{"compound": "ZnPbCdMgSe4", "space_group": "I-4", "system": "+1% uniaxial strain along [110]", "method": "PET-OMAD-S (machine-learned potential)", "energy relative to the unstrained cell [meV/atom]": 0.122, "uniaxial stress, positive in tension [GPa]": 0.097}
{"compound": "Al2In2PAsSb2", "space_group": "Fmm2", "system": "+1% uniaxial strain along [100]", "method": "PBEsol", "energy relative to the unstrained cell [meV/atom]": 0.665, "uniaxial stress, positive in tension [GPa]": 0.766}
{"compound": "GeSiC2", "space_group": "P-4m2", "system": "-1.2% biaxial strain in the (001) plane", "method": "PBEsol", "energy relative to the unstrained cell [meV/atom]": 4.106, "mean in-plane stress, positive in tension [GPa]": -4.959}
{"compound": "Cd3Zn2Se2Te3", "space_group": "R3m", "system": "+1.5% biaxial strain in the (0001) plane, other dimensions held", "method": "PBEsol", "energy relative to the unstrained cell [meV/atom]": 4.427, "mean in-plane stress, positive in tension [GPa]": 1.570}
{"compound": "InWO4", "space_group": "Cmmm", "system": "+3% biaxial strain in the (001) plane, other dimensions held", "method": "HSE06", "energy relative to the unstrained cell [meV/atom]": 30.45, "mean in-plane stress, positive in tension [GPa]": 12.61}
{"compound": "2H-WSe2", "space_group": "P63/mmc", "system": "-3% uniaxial strain along [0001], other dimensions held", "method": "r²SCAN+rVV10", "energy relative to the unstrained cell [meV/atom]": 3.618, "uniaxial stress, positive in tension [GPa]": -1.932}
{"compound": "gamma′-trinickel aluminide", "system": "+3.6% biaxial strain in the (110) plane, other dimensions held", "method": "EAM (force field)", "energy relative to the unstrained cell [meV/atom]": 37.89, "mean in-plane stress, positive in tension [GPa]": 14.01}
{"compound": "rhombohedral ZnIn2S4", "space_group": "R3m", "system": "+1.5% biaxial strain in the (0001) plane", "method": "rVV10", "energy relative to the unstrained cell [meV/atom]": 3.657, "mean in-plane stress, positive in tension [GPa]": 1.599}
{"compound": "Bi2Sr3Se6", "space_group": "R-3m", "system": "-0.5% uniaxial strain along [1-100]", "method": "r²SCAN+D3(BJ)", "energy relative to the unstrained cell [meV/atom]": 0.144, "uniaxial stress, positive in tension [GPa]": -0.307}
{"compound": "CoFeTa4", "space_group": "I422", "system": "+4.5% shear strain between [110] and [001]", "method": "SevenNet-0 (machine-learned potential)", "energy relative to the unstrained cell [meV/atom]": 4.453, "shear stress [GPa]": 2.046}
{"compound": "Ga5PAsSb3", "space_group": "R3m", "system": "-1.6% biaxial strain in the (10-10) plane", "method": "PBEsol", "energy relative to the unstrained cell [meV/atom]": 4.769, "mean in-plane stress, positive in tension [GPa]": -1.926}
{"compound": "Ge", "space_group": "P43212", "system": "+2.25% shear strain between [110] and [001]", "method": "GFN1-xTB (tight binding)", "energy relative to the unstrained cell [meV/atom]": 1.355, "shear stress [GPa]": 0.862}
{"compound": "SnSiO4", "space_group": "Cmmm", "system": "+1% uniaxial strain along [001]", "method": "r2SCAN", "energy relative to the unstrained cell [meV/atom]": 1.214, "uniaxial stress, positive in tension [GPa]": 3.899}
{"compound": "CuCsC2", "space_group": "P4_2/mmc", "system": "+1.5% uniaxial strain along [110]", "method": "PET-OMAD-S (machine-learned potential)", "energy relative to the unstrained cell [meV/atom]": 0.053, "uniaxial stress, positive in tension [GPa]": 0.060}
{"compound": "ZnCd3O4", "space_group": "Pm", "system": "+5.4% shear strain between [001] and [010]", "method": "PBEsol", "energy relative to the unstrained cell [meV/atom]": 2.523, "shear stress [GPa]": 1.019}
{"compound": "NbAs", "space_group": "I41md", "system": "+2.4% biaxial strain in the (100) plane", "method": "SOGGA11", "energy relative to the unstrained cell [meV/atom]": 13.44, "mean in-plane stress, positive in tension [GPa]": 5.477}
{"compound": "PtCs2Cl2Br2", "space_group": "Pmm2", "system": "-1% biaxial strain in the (001) plane", "method": "rev-vdW-DF2", "energy relative to the unstrained cell [meV/atom]": 0.633, "mean in-plane stress, positive in tension [GPa]": -0.264}
{"compound": "Tl2SiSe3", "space_group": "P-1", "system": "-2.4% biaxial strain in the (001) plane", "method": "SevenNet-0 (machine-learned potential)", "energy relative to the unstrained cell [meV/atom]": 1.597, "mean in-plane stress, positive in tension [GPa]": -0.337}
{"compound": "Ga2Cu2STe3", "space_group": "C2", "system": "+1.8% shear strain between [100] and [010]", "method": "r²SCAN+SOC", "energy relative to the unstrained cell [meV/atom]": 1.055, "shear stress [GPa]": 0.754}
{"compound": "Zn2CaSrCl8", "space_group": "I-4", "system": "+3.6% shear strain between [001] and [110]", "method": "r2SCAN", "energy relative to the unstrained cell [meV/atom]": 1.320, "shear stress [GPa]": 0.479}
{"compound": "BiSeO", "space_group": "I4/mmm", "system": "-1% uniaxial strain along [001]", "method": "PBEsol", "energy relative to the unstrained cell [meV/atom]": 0.704, "uniaxial stress, positive in tension [GPa]": -0.983}
{"compound": "tungstenite (tungsten disulfide)", "space_group": "P6_3/mmc", "system": "+3% uniaxial strain along [11-20]", "method": "rev-vdW-DF2", "energy relative to the unstrained cell [meV/atom]": 10.40, "uniaxial stress, positive in tension [GPa]": 6.082}
{"compound": "Cu2Mg2Ba", "space_group": "I4/mmm", "system": "-1.5% uniaxial strain along [001]", "method": "PBEsol", "remark": "doubtful", "energy relative to the unstrained cell [meV/atom]": 0.703}
{"compound": "ScZnAlO4", "space_group": "R3m", "system": "-1.2% uniaxial strain along [0001]", "method": "LDA", "energy relative to the unstrained cell [meV/atom]": 1.169, "uniaxial stress, positive in tension [GPa]": -2.925}
{"compound": "27R-SiC", "space_group": "R3m", "system": "-1% uniaxial strain along [0001]", "method": "GFN1-xTB (tight binding)", "energy relative to the unstrained cell [meV/atom]": 1.527, "uniaxial stress, positive in tension [GPa]": -4.342}
{"compound": "AlGaAsSb", "space_group": "Pmc2_1", "system": "+1% biaxial strain in the (100) plane, other dimensions held", "method": "PBEsol", "energy relative to the unstrained cell [meV/atom]": 2.348, "mean in-plane stress, positive in tension [GPa]": 1.434}
{"compound": "TiSi3C4", "space_group": "Amm2", "system": "+1.5% uniaxial strain along [010]", "method": "r2SCAN", "energy relative to the unstrained cell [meV/atom]": 2.370, "uniaxial stress, positive in tension [GPa]": 4.623}
{"compound": "Pb4STe3", "space_group": "C2/m", "system": "-0.75% uniaxial strain along [010]", "method": "PBEsol", "energy relative to the unstrained cell [meV/atom]": 0.284, "uniaxial stress, positive in tension [GPa]": -0.384}
{"compound": "PtNi3", "space_group": "R-3m", "system": "+1.5% shear strain between [1-100] and [0001]", "method": "MEAM (force field)", "energy relative to the unstrained cell [meV/atom]": 0.677, "shear stress [GPa]": 1.193}
{"compound": "2H-cuprous aluminate", "space_group": "P6_3/mmc", "system": "+1.6% biaxial strain in the (10-10) plane", "method": "r2SCAN", "energy relative to the unstrained cell [meV/atom]": 7.603, "mean in-plane stress, positive in tension [GPa]": 7.460}
{"compound": "Nb2O2IBr3", "space_group": "P1", "system": "+2% uniaxial strain along [010]", "method": "rVV10", "energy relative to the unstrained cell [meV/atom]": 2.539, "uniaxial stress, positive in tension [GPa]": 1.667}
{"compound": "BaMgIn3", "space_group": "I-4m2", "system": "+1% biaxial strain in the (001) plane", "method": "SevenNet-0 (machine-learned potential)", "energy relative to the unstrained cell [meV/atom]": 0.713, "mean in-plane stress, positive in tension [GPa]": 0.374}